Calculations on Hf3TaS6TeSe in Cm, No. 8 with r2SCAN+rVV10 (remark: doubtful: it includes the strain energy of another functional's geometry) yield an alloy formation enthalpy from the C2/m parent compounds Hf3TaS6Se2 and Hf3TaS6Te2 of 2.336 meV per atom.